Calculated properties

CH$_3$CO on Ru(0001) with 13.8 preadsorbed O atoms per nm², cell cross-section 1.02 nm^2 by rev-vdW-DF2 -> net Bader charge of the adsorbate 0.13 e, ΔΦ$_{ads}$ -0.62 eV, highest harmonic wavenumber of the adsorbate 3047 cm⁻¹
PH$_3$ adsorbed on the clean Rh(111) surface, associative (non-dissociative) adsorption at 1.01 nm⁻² by r2SCAN+rVV10 (remark: at best metastable, as a reacted form is lower in r2SCAN+rVV10) -> net Bader charge of the adsorbate 0.28 e, change in work function on adsorption (ΔΦ) -0.68 eV
(benzene)(1,3-cyclohexadiene)ruthenium adsorbed on bare Mo(110), associative (non-dissociative) adsorption at 0.89 nm⁻² by r2SCAN+rVV10 (remark: partly dissociated, with a bond stretched by over 18%) -> net Bader charge of the adsorbate -1.84 e, change in work function on adsorption (ΔΦ) -1.39 eV